First-principles data

Ag1 Ba1 Sb1 (space group P6$_3$/mmc, No. 194) by HSE06 => calculated direct gap E$_g$^dir 1.09 eV, calculated E$_g$^SOC 0.32 eV, calculated smallest direct gap including spin–orbit coupling (SOC) 0.91 eV
As1 Cl1 S4 Sb2 (space group C2/m, No. 12) by r2SCAN+rVV10 => calculated direct gap E$_g$^dir 1.26 eV, calculated E$_g$^SOC 1.08 eV
Co2 Mg5 Y4 (space group P2/m, No. 10) by r2SCAN => net magnetic moment μ 0.00 μB/atom
SrTiF6 (space group R-3m) by r2SCAN shifted to the HSE06 gap => refractive index at 589 nm (E ⊥ c) 1.59, refractive index along the c axis at 589 nm 1.62
Ba6 S3 Se2 Te1 (space group C2/m, No. 12) by HSE06 => calculated direct gap E$_g$^dir 2.56 eV, calculated E$_g$^SOC 2.37 eV, calculated smallest direct gap including spin–orbit coupling (SOC) 2.42 eV
Ag1 Cl6 Rb2 Y1 (space group P2$_1$/c, No. 14) by r2SCAN with spin–orbit coupling => VB spin splitting 0.00 meV, valence-band spin-splitting strength α$_v$ 0.00 eV Å, CB spin splitting 0.00 meV, k-linear conduction-band spin-splitting coefficient 0.00 eV Å
struvite-type KMgAsO$_4$·6H$_2$O by HSE06 => calculated direct gap E$_g$^dir 6.02 eV, calculated E$_g$^SOC 5.97 eV
Bi1 Li4 S8 Sc3 (space group R$\bar{3}$m, No. 166) by r2SCAN => E$_{form}$ -1.71 eV/atom